Simulation summary

| Compound | Space group | Case | Theory | Remark | Result |
|---|---|---|---|---|---|
| Ag2LaSrAs2 | P-3m1 | - | r2SCAN+SOC | - | ΔEf -0.9 eV/atom |
| Sr2OI2 | Ibam | -1% biaxial strain in the (100) plane | PBEsol | without LO-TO splitting | highest optical phonon frequency at Γ 455 cm^-1 |
| LiScBaSSe2 | Cmcm | +2% biaxial strain in the (100) plane | r²SCAN | - | elastic strain energy 6.161 meV atom⁻¹; mean biaxial stress (tension positive) 2.040 GPa |
| Cs2AuCl | Cmcm | - | LDA | - | Debye temperature from elastic constants 125.4 K |
| InRb2CsBr3Cl | Pm | +0.8% biaxial strain in the (001) plane | PBEsol | - | elastic strain energy 0.239 meV atom⁻¹; mean biaxial stress (tension positive) 0.122 GPa |
| Ag4ZrMg3 | P4/mmm | - | SOGGA | without LO-TO splitting | highest optical phonon frequency at Γ 249 cm^-1 |
| IrTi3 | Immm | - | PBEsol | without LO-TO splitting | highest optical phonon frequency at Γ 299 cm^-1 |
| Na4Rb3CsSe2Te2 | I4mm | - | PET-MAD-S 1.6 (machine-learned potential) | - | modulus of rigidity (Hill average) 10.42 GPa; VRH-averaged elastic modulus E 26.40 GPa; largest normal-mode wavenumber at the simulation cell's Brillouin-zone center 209.7 cm^-1; mixing enthalpy with respect to P4mm Rb2Na2SeTe and P4mm Cs2Na2SeTe 1.184 meV atom⁻¹; polycrystalline Poisson's ratio ν (Hill average) 0.267; longitudinal acoustic velocity (polycrystalline average) 3.028 km/s |
| InPdMg5 | P4/mmm | - | PBEsol | - | average DOS within approximately ±0.2 eV of the Fermi level 0.336 states/eV per atom |
| AgScTe2 | P3m1 | - | HSE06 | - | D_calc 5.776 g/cc; mean nearest-neighbour (NN) spacing 2.807 Å; unit-cell parameter a 4.256 Å; c 7.478 Å; average Te-site bond length (first coordination sphere) 2.905 Å |
| Cu4CaAs2 | R-3m | - | BEEF-vdW | - | volume 17 A^3/atom |
| GaTl3Sr2P4 | Cm | - | HSE06 | - | ΔEf -0.5 eV/atom |